Calculated properties

K2Rb2OCl2 (I4/mmm) / r²SCAN+rVV10 / G 9 GPa / Young's modulus 24 GPa
In4Ra3O9 (R-3m) / DFT (r2SCAN) / G 51 GPa / Young's modulus 134 GPa
Gd2SbO2 (I4/mmm) / DFT (r2SCAN) / G 36 GPa / Young's modulus 94 GPa
C15 Mg2La / DFT (r2SCAN) / G 22 GPa / Young's modulus 54 GPa
Pt3Ga (P4/mbm) / DFT (r2SCAN) / G 70 GPa / Young's modulus 191 GPa
Y2S3O12 (R-3c) / DFT (r2SCAN) / G 19 GPa / Young's modulus 49 GPa
kappa-phase Mo4Hf9B / DFT (r2SCAN) / G 68 GPa / Young's modulus 178 GPa
PdBiSe (P213) / r²SCAN+rVV10 / G 32 GPa / Young's modulus 87 GPa